Computed values

According to PET-OMAD-S (machine-learned potential), Rb2KCu3AsP (space group R3m) has an isotropic shear modulus μ (Hill approximation) of 6.95 GPa, a Young's modulus E in the Hill approximation of 18.98 GPa, a highest Γ-point phonon frequency of the simulation cell of 365.0 1/cm, a ΔH_mix relative to Rb₂KCu₃As₂ (R3̄m) and Rb₂KCu₃P₂ (R3̄m) of -0.602 meV atom⁻¹, a Hill-averaged Poisson ratio of 0.365 and a polycrystalline longitudinal sound velocity of 2.799 km/s.
At the PET-MAD-S 1.6 (machine-learned potential) level, MoNbSi₂V (space group Cmmm, No. 65) shows an isotropic shear modulus μ (Hill approximation) of 101.7 GPa, a Young's modulus E in the Hill approximation of 256.2 GPa, a highest Γ-point phonon frequency of the simulation cell of 483.2 1/cm, a ΔH_mix relative to Nb₂MoSi₂ (P4/mbm) and V₂MoSi₂ (P4/mbm) of 9.170 meV atom⁻¹, a Hill-averaged Poisson ratio of 0.260 and a polycrystalline longitudinal sound velocity of 6.793 km/s.
According to PET-OMat-S (machine-learned potential), V2MoAu (space group P4/mmm) has an isotropic shear modulus μ (Hill approximation) of 60.04 GPa, a Young's modulus E in the Hill approximation of 162.3 GPa, an elastic modulus C11 of 274.6 GPa, an elastic modulus C12 of 147.5 GPa, an elastic modulus C13 of 143.6 GPa and an elastic modulus C33 of 228.5 GPa.
According to PBEsol, CdGaSbSe (space group R3m) has an isotropic shear modulus μ (Hill approximation) of 23.45 GPa, a Young's modulus E in the Hill approximation of 61.04 GPa, an elastic modulus C11 of 87.37 GPa, an elastic modulus C12 of 34.13 GPa, an elastic modulus C13 of 30.16 GPa and an elastic modulus C33 of 98.29 GPa.
According to LDA, HgPb₃Te₄ (space group Pm3̄m, No. 221) has an isotropic shear modulus μ (Hill approximation) of 23.02 GPa, a Young's modulus E in the Hill approximation of 60.45 GPa, a highest Γ-point phonon frequency of the simulation cell of 110.4 1/cm, a polycrystalline transverse sound velocity of 1.607 km/s and a θ_D from elastic constants of 170.3 K.
At the PBEsol level, Ca₃Cl₃P (space group Pm3̄m, No. 221) shows an isotropic shear modulus μ (Hill approximation) of 28.81 GPa, a Young's modulus E in the Hill approximation of 70.86 GPa, an elastic modulus C11 of 103.9 GPa, an elastic modulus C12 of 13.55 GPa, an elastic modulus C44 of 21.14 GPa and a Hill-averaged Poisson ratio of 0.230.
At the SevenNet-l3i5 (machine-learned potential) level, F₅Rb₂Ti (space group Immm, No. 71) shows an isotropic shear modulus μ (Hill approximation) of 11.38 GPa, a Young's modulus E in the Hill approximation of 30.66 GPa, a Hill-averaged Poisson ratio of 0.347, a polycrystalline longitudinal sound velocity of 3.809 km/s, a polycrystalline transverse sound velocity of 1.843 km/s and a θ_D from elastic constants of 229.3 K.
At the SevenNet-l3i5 (machine-learned potential) level, BaCaAg2SeTeF2 (space group Imm2) shows an isotropic shear modulus μ (Hill approximation) of 15.64 GPa, a Young's modulus E in the Hill approximation of 41.93 GPa, a highest Γ-point phonon frequency of the simulation cell of 315.0 1/cm, a ΔH_mix relative to Ba₂Ag₂SeTeF₂ (P4mm) and Ca₂Ag₂SeTeF₂ (P4mm) of 12.88 meV atom⁻¹, a Hill-averaged Poisson ratio of 0.341 and a polycrystalline longitudinal sound velocity of 3.330 km/s.
According to PET-OMAD-S (machine-learned potential), Ag₄Pd₅Zn (space group P4/mmm, No. 123) has an isotropic shear modulus μ (Hill approximation) of 38.74 GPa, a Young's modulus E in the Hill approximation of 106.8 GPa, an elastic modulus C11 of 200.1 GPa, an elastic modulus C12 of 90.79 GPa, an elastic modulus C13 of 142.3 GPa and an elastic modulus C33 of 164.4 GPa.
At the PET-OMat-S (machine-learned potential) level, Al₂Pt₃ZnZr₃ (space group Amm2, No. 38) shows an isotropic shear modulus μ (Hill approximation) of 60.26 GPa, a Young's modulus E in the Hill approximation of 159.0 GPa, a Hill-averaged Poisson ratio of 0.319, a polycrystalline longitudinal sound velocity of 4.736 km/s, a polycrystalline transverse sound velocity of 2.441 km/s and a θ_D from elastic constants of 311.4 K.
At the PBEsol level, FHfS₂Tl (space group P2₁/m, No. 11) shows an isotropic shear modulus μ (Hill approximation) of 13.64 GPa, a Young's modulus E in the Hill approximation of 35.77 GPa, a Hill-averaged Poisson ratio of 0.311, a polycrystalline longitudinal sound velocity of 2.720 km/s and a polycrystalline transverse sound velocity of 1.425 km/s.
At the PET-MAD-S 1.6 (machine-learned potential) level, InGaAlB2Sb5 (space group Cm) shows an isotropic shear modulus μ (Hill approximation) of 38.44 GPa, a Young's modulus E in the Hill approximation of 95.83 GPa, a highest Γ-point phonon frequency of the simulation cell of 524.5 1/cm, a ΔH_mix relative to InGaAl₃Sb₅ (Cm) and InGaB₃Sb₅ (Cm) of 48.24 meV atom⁻¹, a Hill-averaged Poisson ratio of 0.247 and a H_V (empirical estimate) of 5.804 GPa.
According to PET-OMat-S (machine-learned potential), Al₄Cu₃Ir₄Mo (space group C2, No. 5) has an isotropic shear modulus μ (Hill approximation) of 72.93 GPa, a Young's modulus E in the Hill approximation of 193.6 GPa, a Hill-averaged Poisson ratio of 0.327, a polycrystalline longitudinal sound velocity of 4.972 km/s, a polycrystalline transverse sound velocity of 2.519 km/s and a θ_D from elastic constants of 348.8 K.
According to SevenNet-l3i5 (machine-learned potential), Cu₄Ga₃O₈Y (space group C2/m, No. 12) has an isotropic shear modulus μ (Hill approximation) of 45.48 GPa, a Young's modulus E in the Hill approximation of 123.0 GPa, a highest Γ-point phonon frequency of the simulation cell of 709.3 1/cm, a ΔH_mix relative to YCuO₂ (P63/mmc) and GaCuO₂ (P63/mmc) of 60.83 meV atom⁻¹, a Hill-averaged Poisson ratio of 0.352 and a polycrystalline longitudinal sound velocity of 5.912 km/s.
According to MACE-MPA-0 (machine-learned potential), AlLa₂Pt (space group R3m, No. 160) has an isotropic shear modulus μ (Hill approximation) of 22.35 GPa, a Young's modulus E in the Hill approximation of 58.43 GPa, an elastic modulus C11 of 103.0 GPa, an elastic modulus C12 of 49.74 GPa, an elastic modulus C13 of 35.04 GPa and an elastic modulus C33 of 49.92 GPa.
At the r2SCAN level, AlCNSi (space group P3m1, No. 156) shows an isotropic shear modulus μ (Hill approximation) of 158.5 GPa, a Young's modulus E in the Hill approximation of 382.7 GPa, an elastic modulus C11 of 471.5 GPa, an elastic modulus C12 of 119.6 GPa, an elastic modulus C13 of 79.61 GPa and an elastic modulus C33 of 460.1 GPa.